Simulation summary

Within r²SCAN+rVV10, Pd(001) on YAlO3(001) (orthorhombic perovskite structure) (remark: this method failed a lab check: a work of adhesion's change between two substrates) is found to have an interfacial cleavage energy of 1.54 J/m^2, a work of adhesion (capped at twice the metal surface energy) of 1.54 J/m^2 and a Young contact angle θY of 106 degrees.

a hexagonal Sc5Ge3(0001)/hexagonal Ta3AlC2(0001) junction was studied in r²SCAN+rVV10, where its work of separation (WoS) equals 3.76 J/m^2, its closest atomic contact across the interface equals 2.67 Å and its interfacial contact potential equals -0.84 eV.

Within r²SCAN+rVV10, R-3m Bi(0001) on R-3m Sr3P2O8(0001) (remark: this method failed a lab check: work of separation) is found to have a work of separation (WoS) of 0.27 J/m^2.

a tetragonal CoGa3(001)/tetragonal AcOCl(001) junction was studied in r²SCAN+rVV10 (remark: this method failed a lab check: work of separation), where its work of separation (WoS) equals 0.64 J/m^2.

Fm-3m YSb(100) on I4/mmm Ba2PbO4(001) was studied in r²SCAN+rVV10 (remark: this method failed a lab check: work of separation), where its work of separation (WoS) equals 1.65 J/m^2.

Within r²SCAN+rVV10, an orthorhombic SrSn(111)/orthorhombic Ca3SiO(100) junction (remark: this method failed a lab check: work of separation) is found to have a work of separation (WoS) of 0.80 J/m^2.

Within r²SCAN+rVV10, a hexagonal VP(10-10)/orthorhombic Ba3P4(100) junction (remark: this method failed a lab check: work of separation) is found to have a work of separation (WoS) of 1.47 J/m^2.

Pmc21 ScAlN2(010) [wurtzite (10-10)] on P42/nmc ZrO2(001) was studied in r²SCAN+rVV10, where its work of separation (WoS) equals 2.07 J/m^2, its closest atomic contact across the interface equals 2.06 Å and its interface dipole barrier equals -1.94 eV.

Within r²SCAN+rVV10, a tetragonal Zn3P2(001)/orthorhombic InGaN2(100) [wurtzite (11-20)] junction is found to have a work of separation (WoS) of 1.51 J/m^2, a closest atomic contact across the interface of 1.73 Å and an interface dipole barrier of 0.08 eV.

Pt(001) on TiB(210) (FeB structure) was studied in r²SCAN+rVV10 (remark: this method failed its lab check), where its interfacial cleavage energy equals 5.52 J/m^2, its work of adhesion (capped at twice the metal surface energy) equals 5.00 J/m^2 and its Young contact angle θY equals 0 degrees.

Within r²SCAN+rVV10, a fluorite-type HgF2(111)/trigonal La2O3(0001) junction is found to have a work of separation (WoS) of 1.44 J/m^2, a closest atomic contact across the interface of 2.26 Å and an interface dipole barrier of 0.57 eV.

Within r²SCAN+rVV10, a tetragonal SrHBr(001)/hexagonal Si3N4(10-10) junction is found to have a work of separation (WoS) of 0.43 J/m^2, a closest atomic contact across the interface of 2.50 Å and an interface dipole barrier of -1.30 eV.